First-principles data

Crystal & Symmetry & Case & Functional & Remark & Impurity–vacancy binding energy (positive if attractive) [eV] \\
\hline
TiN & Fm-3m & Ca migration by the vacancy mechanism, on Ti's site, paired with a vacancy of Ti & optB86b-vdW on r2SCAN geometries & not checked against measurements & 0.02 \\
titanium monosilicide & Pnma & Bi diffusing by the vacancy mechanism, substituting for Si, with an Si vacancy partner, cell setting b < c < a & optB86b-vdW on r2SCAN geometries & not checked against measurements & 1.26 \\
Ni3Si & Pm-3m & Bi migration by the vacancy mechanism, starting from Bi on Ni's site and a vacancy of Ni, whose lowest pair has Bi moved to Si's site & optB86b-vdW on r2SCAN geometries & not checked against measurements; the host rearranges differently round the pair and the lone vacancy & 1.68 \\
RuSi & Pm-3m & Mo migration by the vacancy mechanism, on Ru's site, paired with a vacancy of Ru & PBEsol on r2SCAN geometries & not checked against measurements; may not be converged with the cell's size & -0.15 \\